Calculated properties

compound, space group, theory, remark, net spin moment [Bohr magnetons per atom]
MnFe₂Sn₃, "Cmmm, #65", r2SCAN, -, 1.26
Ba₇Cu₁₆CrO₁₆, "I4̄2m, #121", r2SCANh, -, 0.10
ZnBe₂S₃, "Fdd2, #43", r2SCAN, -, 0.00
Nb₂Be₃Si, "Fmmm, #69", r2SCAN, -, 0.00
CuBe₂GaS₄, "I4̄2m, #121", r2SCAN, -, 0.00
MgRh₆SiP₃, "P6̄m2, #187", r2SCAN+rVV10, -, 0.00
Sc₆Se₅, "C2/m, #12", r2SCAN, -, 0.00
BaMg₄Ge₃, "P4/mmm, #123", r2SCAN+rVV10, -, 0.00
Ta₂Al₃, "C2/m, #12", r2SCAN, -, 0.00
Mo2O5, I-4, r2SCAN, the magnetic order is undecided, 0.03
SrTbF₅, "C2/c, #15", r2SCAN, 4f moments left out, 0.00
V₉O₁₇, "P1̄, #2", r2SCAN+U, the magnetic order is undecided, 0.42
WMo3Se8, P-6m2, r2SCAN+rVV10, -, 0.00
CaCd₇O₈, "P6̄m2, #187", r2SCAN, -, 0.00
Ca2VO4, I4/mmm, r2SCAN+U, the magnetic order is undecided, 0.00
NiNb₄Se₈, "P6₃/mmc, #194", r2SCAN+rVV10, -, 0.13
Sm2CoGa8, P4/mmm, r2SCAN, 4f moments left out, 0.00
1T-ZrTe₂, "P3̄m1, #164", rVV10, -, 0.00
ZrGeTe₄, "Cmc2₁, #36", r2SCAN+D4, -, 0.00
Ba₈CdSn₇O₁₆, "Cm, #8", r2SCANh, -, 0.00
SrSc7Hf16N16, Fmmm, r2SCAN, -, 0.00
Ag₅In₂O₆, "P3̄1m, #162", r2SCAN, -, 0.00
BaYCuS₃, "Cmcm, #63", HSE06, -, 0.00
NdBiO₂Br₂, "P4mm, #99", r2SCAN+D4, 4f moments left out, 0.00